Computed values

Within WC, PtRu2W (space group Amm2) is found to have a density of states within about 0.2 eV of the Fermi level of 0.774 states/eV per atom.